First-principles data

According to r2SCAN meta-GGA, a neutral vacant O site in barium digermanate (Cmce, no. 64) has a change of the net moment by a vacancy of 0.00 μB.

At the r2SCAN meta-GGA level, tantalum carbide(10$\bar{1}$2) surface (P6$_{3}$/mmc, no. 194) shows a work function of 3.8 eV. In the lab, TaC (Fm-3m) shows a work function of 3.7 eV (vacuum work function).

According to r2SCAN meta-GGA, BaRuSi (P4/nmm, no. 129) has a bulk modulus of 25 GPa.

According to r2SCAN meta-GGA, Tm$_{3}$Pt$_{2}$Ga$_{9}$ (Immm, no. 71) has a volume of 18 Å³ per atom.

At the r²SCAN+rVV10 level, AlSi$_{3}$AsSe$_{6}$ (R3m, no. 160) shows a net moment of 0.0 μB per atom.

According to r2SCAN meta-GGA, Na2Li6Ti12B32Cl (R-3m) has a theoretical band gap of 0.0 eV.

At the r²SCAN+U level, BeNiAl$_{4}$O$_{8}$ (R$\bar{3}$m, no. 166) shows a bulk modulus of 213 GPa.

According to DFT-LDA, PtSbAs(112) surface (Pnma, no. 62) has a surface energy of 1.0 J/m².

At the r²SCAN+rVV10 level, Rb3Ga2AlTe6 (C2/c) shows a density of 4.41 g/cm³, an energy above competing phases of 33 meV/atom and a cohesive energy of 3.13 eV/atom.

According to r²SCANh, W(AsO3)(AsO4) (C2) has a theoretical least direct gap of 3.43 eV, a density of 5.07 g/cm³ and an energy above competing phases of 88 meV/atom.

At the HSE06 hybrid DFT level, ordered In$_{0.5}$Al$_{0.5}$S (C2/c, no. 15) shows a net moment of 0.0 μB per atom.

According to r2SCAN meta-GGA, Sc$_{3}$AsS$_{3}$ (I4$_{1}$32, no. 214) has a net moment of 0.0 μB per atom.

At the r2SCAN meta-GGA level, ZrTe2O8 (P2/c) shows a density of 5.55 g/cm³, an energy above competing phases of 46 meV/atom and a cohesive energy of 4.67 eV/atom.

According to r²SCAN+rVV10, HfSnSeS$_{2}$ (Pnma, no. 62) has a volume of 25 Å³ per atom.

According to r2SCAN meta-GGA, Fe$_{2}$MnSn (Cmcm, no. 63) has a theoretical band gap of 0.0 eV.

According to r2SCAN meta-GGA, Sc$_{4}$Zr$_{2}$Ti$_{3}$Al$_{19}$ (P4/mmm, no. 123) has a density of 3.54 g/cm³, an energy above competing phases of 66 meV/atom, a cohesive energy of 4.38 eV/atom and a states at Fermi level of 0.36 per eV per atom.

At the r²SCAN+rVV10 level, Cs$_{2}$Ni$_{9}$In$_{7}$Sb$_{4}$ (R$\bar{3}$m, no. 166) shows a net moment of 0.0 μB per atom.

According to HSE06 hybrid DFT, BaMg$_{2}$CdGa$_{2}$Ge$_{2}$O$_{10}$F$_{2}$ (C2, no. 5) has a theoretical least direct gap of 4.78 eV, a density of 4.75 g/cm³ and an energy above competing phases of -11 meV/atom.

At the r2SCAN meta-GGA level, Y$_{2}$Zr$_{4}$C$_{3}$N$_{3}$ (P3m1, no. 156) shows a volume of 13 Å³ per atom.

At the r2SCAN meta-GGA level, Sr$_{4}$Ca$_{2}$Hf$_{3}$O$_{10}$S$_{2}$ (P2$_{1}$/c, no. 14) shows a volume of 16 Å³ per atom.

According to r2SCAN meta-GGA, BiAlO$_{3}$(010) surface (Pcca, no. 54) has a surface energy of 0.6 J/m².

At the r²SCAN+U level, Ca$_{3}$FeScSi$_{3}$O$_{12}$ (Ia$\bar{3}$, no. 206) shows a shear modulus of 84 GPa and a Young's modulus of 213 GPa.

At the r²SCAN+U level, CdNiFe$_{15}$Ge$_{7}$O$_{32}$ (Cm, no. 8) shows a density of 5.56 g/cm³, an energy above competing phases of 23 meV/atom and a states at Fermi level of 0.22 per eV per atom.

According to r2SCAN meta-GGA, Bi$_{3}$GeVMoO$_{12}$ (Cc, no. 9) has a density of 7.34 g/cm³, an energy above competing phases of -5 meV/atom and a cohesive energy of 4.95 eV/atom.